Calculated properties

Cu11 Sr3 [Immm] | DFT (r2SCAN) | NN Cu–Cu separation 2.42 Å | nearest-neighbour Sr–Cu distance 2.93 Å
Ba1 La1 Ni1 Te3 [Cmcm] | r2SCAN+rVV10 | nearest-neighbour Ni–Te distance 2.63 Å | nearest-neighbour La–Te distance 3.13 Å | nearest-neighbour Ba–Te distance 3.49 Å
Cu2FeBr4 [I-42m] | r2SCAN+U+rVV10 | nearest-neighbour Cu–Br distance 2.47 Å | nearest-neighbour Fe–Br distance 2.48 Å
K3NpCl7 [Cm] | r2SCAN+rVV10 | nearest-neighbour Np–Cl distance 2.66 Å | nearest-neighbour K–Cl distance 3.02 Å
As2 Cl1 La3 O7 [P4₂/mnm] | DFT (r2SCAN) | nearest-neighbour As–O distance 1.76 Å | nearest-neighbour La–O distance 2.36 Å | nearest-neighbour La–Cl distance 2.97 Å
Co3 Fe1 Y2 [P6₃/mmc] | DFT (r2SCAN) | nearest-neighbour Fe–Co distance 2.53 Å | nearest-neighbour Y–Co distance 2.95 Å
C₆H₄Ag₂AsNO₆ [P2₁] | r2SCAN+rVV10 | nearest-neighbour Ag–O distance 2.18 Å
NaTlAl2Cl8 [R-3] | r2SCAN+rVV10 | nearest-neighbour Al–Cl distance 2.14 Å | nearest-neighbour Na–Cl distance 2.79 Å | nearest-neighbour Tl–Cl distance 3.50 Å
Ti5AuSb3 [P63/mcm] | DFT (r2SCAN) | nearest-neighbour Ti–Au distance 2.71 Å | NN Ti–Ti separation 2.78 Å | nearest-neighbour Ti–Sb distance 2.79 Å
PtCu2Au [Pmmm] | DFT (r2SCAN) | nearest-neighbour Pt–Cu distance 2.62 Å | nearest-neighbour Cu–Au distance 2.69 Å
MgGaSnS4 [Imma] | DFT (r2SCAN) | nearest-neighbour Ga–S distance 2.30 Å | nearest-neighbour Mg–S distance 2.59 Å | nearest-neighbour Sn–S distance 2.66 Å
Na2 O6 Rh2 Sn1 [C2/m] | DFT (r2SCAN) | nearest-neighbour Rh–O distance 2.05 Å | nearest-neighbour Sn–O distance 2.07 Å | nearest-neighbour Na–O distance 2.34 Å